Simulation summary

monoclinic Ca5Tc6O24 (C2, monoclinic); HSE (remark: the magnetic order is undecided); net spin moment: 0.06 μB per atom
orthorhombic Ca2Rh2In (Immm, orthorhombic); r²SCAN; net spin moment: 0.00 μB per atom
trigonal Na2Ga2O(BO3)2 (P-31c, trigonal); HSE; calculated VBM–CBM gap: 5.50 eV
orthorhombic MgAl2Te4 (Pna2_1, orthorhombic); derived from HSE06, and from the study of doping limits (r²SCAN+rVV10, against HSE06's band edges); energy difference between the n-type and p-type doping limits: 1.19 eV